Formula; Space group; Case; Method; Remark; Result
monoclinic hafnium dioxide; P2_1/c, no. 14; Br replacing O, on O bonded to 3 Hf at 2.08 Å on average, magnetization 0 μB per cell at charge +3 and 1 μB per cell at charge +2; HSE06 + one-dimensional multiphonon theory; "it has rearranged away from the named sites; a lower electronic state was found; one charge is never the lowest (negative U); from an extrapolated curve; other routes probably dominate; such values missed their lab check badly, and real capture can be far faster"; "σ_n (direct multiphonon, 300 K, q = +3) 6.7e-16 cm²; σ_n (direct multiphonon, 150 K, q = +3) 8.5e-17 cm²; σ_n (direct multiphonon, 450 K, q = +3) 2.7e-15 cm²; C_n (300 K, direct multiphonon capture, defect charge q = +3 before capture) 6.3e-09 cm³/s; local Arrhenius activation energy of the electron-capture cross-section σ_n at about 300 K, trap charge +3 before capture 0.09 eV"
4H-carborundum; -; Nb replacing Si, at a cubic (k) Si lattice site, total spin moment 0 μB in the +1 charge state and 1 μB in the 0 charge state; r2SCAN + one-dimensional multiphonon theory with HSE06 coupling; "other routes probably dominate; such values missed their lab check badly, and real capture can be far faster"; direct multiphonon hole capture cross-section at 300 K, charge state 0 3.6e-24 cm²
β-Si3N4; P63/m; B on Si's site next to interstitial H, net spin 1 μB at charge -1 and 0 μB at charge -2, in a metastable form at charge -2; HISS + one-dimensional multiphonon theory with HSE06 coupling; "one charge is never the lowest (negative U); it has rearranged away from the named sites; the pair isn't bound at some charges; one vibration describes it poorly; depends on where the coupling is taken; such values missed their lab check badly, and real capture can be far faster"; σ_n (direct multiphonon, 300 K, q = -1) 3.4e-21 cm²
wurtzite GaN; P63mc; Ca on Ga's site, net spin 1 μB at charge 0 and 0 μB at charge -1; HISS + one-dimensional multiphonon theory with HSE06 coupling; "from an extrapolated curve; near or past the s-wave limit, so it only shows fast capture; such values missed their lab check badly, and real capture can be far faster"; direct multiphonon hole capture cross-section at 300 K, charge state -1 3.3e-13 cm²